Simulation summary

compound	space group	case	theory	largest atomic shift in the host crystal [Å]
rhombohedral Mg2Cd2Se3Te	R3m	neutral Cu interstitial (Cu_i), supercell of 32 atoms	r2SCAN	0.208
tetragonal ZrPt5Zn4	P4/mmm	neutral Pt self-interstitial (Pt_i), supercell of 40 atoms	r2SCAN	1.085
Ti4Fe5Al	P4/mmm	neutral Ti vacancy (14-fold site), 40-atom cell	r2SCAN	0.139
cubic NdPd3S4	Pm-3n	neutral H interstitial (H_i), supercell of 32 atoms	PBEsol	0.053
orthorhombic Au5Ag	Amm2	neutral H interstitial (H_i), supercell of 36 atoms	r2SCAN	0.098
orthorhombic La2CoO4	Cmce	neutral missing O atom (V_O) (6-fold site), supercell of 28 atoms	r2SCAN	0.222